Simulation summary

Q: What does DFT-LDA give for IrCo5 (P-62m)?
A: The DOS within ~0.2 eV of E_F is 1.451 states/eV per atom, the spin polarisation near the Fermi level is 14.92 % and the maximum local spin moment is 1.448 μ_B.

Task: estimate the HSE06 hybrid DFT result for Mn₂Ir₂Co₂GaSi (P4̄m2, #115) (+0.75% biaxial strain in the (001) plane).
Answer: DOS within ~0.2 eV of E_F 0.298 states/eV per atom, spin polarisation near the Fermi level -8.87 %, maximum local spin moment 3.901 μ_B, energy difference ΔE with respect to the unstrained lattice 1.064 meV/atom and half-trace of the in-plane stress tensor (compression negative) 1.752 GPa

Task: estimate the r²SCAN+SOC result for BaCaIrZn₆ (P3m1, #156).
Answer: DOS within ~0.2 eV of E_F 0.405 states/eV per atom

Task: estimate the r2SCAN meta-GGA result for MnFe₃Co (I4mm, #107).
Answer: DOS within ~0.2 eV of E_F 0.673 states/eV per atom, spin polarisation near the Fermi level -61.10 % and maximum local spin moment 3.444 μ_B